First-principles data

wurtzite AlN with Li on 8.33% of the cation sites and V on 8.33% of the cation sites, stress-free, one quasi-random Al40Li4V4N48 cell, lowest unconstrained path found for polarization reversal in 48 formula units by DFT-LDA (remark: not checked against measurements; a structure has almost no gap, so the k-mesh may be too coarse; an electronic state is unsure) => polarization switching barrier 65.9 meV per formula unit
wz-GaN:Be,Sn with 4.17% Be and 4.17% Sn as percentages of all cation sites, stress-free, one quasi-random Ga44Be2Sn2N48 cell, lowest unconstrained path found for polarization reversal in 48 formula units by r2SCAN+rVV10 (remark: not checked against measurements) => polarization switching barrier 115.5 meV per formula unit
polar orthorhombic (Pca21) ZrO2 with Pr on 6.25% of the cation sites and compensating vacancies on 1.56% of the O sites, stress-free, one quasi-random Zr30Pr2O63 cell, uniform polarization reversal with oxygen crossing the cation planes, through Pbcm by DFT-LDA (remark: not checked against measurements) => polarization switching barrier 125.0 meV per formula unit, ΔE(reversed − initial), same dopant site occupancy 3.8 meV per formula unit, P_sp (half the switching charge along c) 65.8 μC/cm2
wz-GaN:Sr,Si with 4.17% Sr and 4.17% Si as percentages of all cation sites, stress-free, one quasi-random Ga44Sr2Si2N48 cell, lowest unconstrained path found for polarization reversal in 48 formula units by HSE06 on r2SCAN+rVV10 geometries (remark: not checked against measurements) => polarization switching barrier 101.4 meV per formula unit
wurtzite AlN with Zn on 16.7% of the cation sites and Hf on 16.7% of the cation sites, (0001) film at -3% biaxial strain, one quasi-random Al32Zn8Hf8N48 cell, lowest unconstrained path found for polarization reversal in 48 formula units by DFT-LDA (remark: not checked against measurements) => polarization switching barrier 71.6 meV per formula unit
wz-GaN:Mg,Zr with 8.33% Mg and 8.33% Zr as percentages of all cation sites, (0001) film at +2% biaxial strain, one quasi-random Ga40Mg4Zr4N48 cell, lowest unconstrained path found for polarization reversal in 48 formula units by r2SCAN+rVV10 (remark: not checked against measurements) => polarization switching barrier 93.7 meV per formula unit
polar orthorhombic ZrO2 (space group Pca2_1) with 6.25% of the cations replaced by Sc and 3.12% by Mo, stress-free, one quasi-random Zr29Sc2MoO64 cell, uniform polarization reversal with oxygen crossing the cation planes, through Pbcm by HSE06 on r2SCAN+rVV10 geometries (remark: not checked against measurements) => polarization switching barrier 161.0 meV per formula unit
wz-AlN:Ga,Gd with 4.17% Ga and 4.17% Gd as percentages of all cation sites, stress-free, one quasi-random Al44Ga2Gd2N48 cell, uniform polarization reversal through the layered hexagonal structure by r2SCAN+rVV10 (remark: not checked against measurements) => polarization switching barrier 246.9 meV per formula unit, ΔE(reversed − initial), same dopant site occupancy 0.9 meV per formula unit
wz-AlN:Zn,Sn with 8.33% Zn and 8.33% Sn as percentages of all cation sites, stress-free, one quasi-random Al40Zn4Sn4N48 cell, lowest unconstrained path found for polarization reversal in 48 formula units by GGA-PBEsol (remark: not checked against measurements) => polarization switching barrier 90.5 meV per formula unit
polar orthorhombic (Pca21) HfO2 with Sc on 6.25% of the cation sites and compensating vacancies on 1.56% of the O sites, (001) film at +1% biaxial strain, one quasi-random Hf30Sc2O63 cell, lowest unconstrained path found for polarization reversal in 32 formula units by r2SCAN+rVV10 (remark: not checked against measurements; the path passes a structure below both polar states) => polarization switching barrier 34.2 meV per formula unit
polar Pca2₁ phase of HfO2 with 12.5 cat.% Y and compensating vacancies on 3.12% of O sites, the Y filling adjacent cation planes perpendicular to b in turn, stress-free, Hf28Y4O62 cell, lowest unconstrained path found for polarization reversal in 32 formula units by GGA-PBEsol (remark: not checked against measurements) => polarization switching barrier 43.1 meV per formula unit
wz-AlN:Ca,Hf with 8.33% Ca and 8.33% Hf as percentages of all cation sites, (0001) film at +1% biaxial strain, one quasi-random Al40Ca4Hf4N48 cell, lowest unconstrained path found for polarization reversal in 48 formula units by GGA-PBEsol (remark: not checked against measurements) => polarization switching barrier 65.9 meV per formula unit